Computed values

formula	case	functional	remark	result
a 5-atom Ag cluster on monolayer MoSe2	lowest flat-lying form	r2SCAN+rVV10	the program warned about an electronic state; the flat form isn't level	minimum Ag-Ag interatomic distance in the cluster 2.67 Å; closest contact with a surface Se atom 2.71 Å; cluster net charge from Bader analysis 0.38 e; Hirshfeld-partitioned net spin moment on the supported cluster 0.5 μB; energy to detach the cluster from the support with its shape held frozen (positive if bound) 2.20 eV
Ag_4 cluster on the hydroxylated (-111) surface of monoclinic HfO2 with 2.3 nm⁻² terminal OH and 2.3 nm⁻² bridging OH	energetically preferred flat adsorption geometry	r2SCAN+rVV10	-	minimum Ag-Ag interatomic distance in the cluster 2.56 Å; closest contact with a surface O atom 2.24 Å; cluster net charge from Bader analysis 0.11 e; Hirshfeld-partitioned net spin moment on the supported cluster 0.0 μB; energy to detach the cluster from the support with its shape held frozen (positive if bound) 3.06 eV